Compound	Functional	Remark	Result
HgCdSe (Hg content 31.25%)/ZnTe heterostructure on a (001) GaSb substrate	HSE06+SOC	-	CBO (ZnTe − Hg$_{0.3125}$Cd$_{0.6875}$Se) 1.680 eV; VBO (Hg$_{0.3125}$Cd$_{0.6875}$Se − ZnTe) -0.525 eV; calculated band gap of Hg$_{0.3125}$Cd$_{0.6875}$Se 0.804 eV; calculated band gap of ZnTe 1.959 eV
YGa0.75Lu0.25O3/La0.5Y0.5ScO3 on SrTiO3(001)	a dielectric-dependent hybrid+SOC	this method failed a lab check: barrier for electrons	CBO (La$_{0.5}$Y$_{0.5}$ScO$_3$ − YGa$_{0.75}$Lu$_{0.25}$O$_3$) 0.260 eV